{"compound": "amorphous InGaZnO4 of low density (4.75 g/cm³)", "system": "O atom (bonded to 2 In, 1 Ga and 1 Zn at 1.83 to 2.28 Å), defect-free, quenched sample 2", "method": "r2SCAN with semicore states", "remark": "such values missed their lab check; a learned potential made the glass; the sign means little, as η is near 1", "quadrupole coupling C_Q of ¹⁷O [MHz]": 4.19}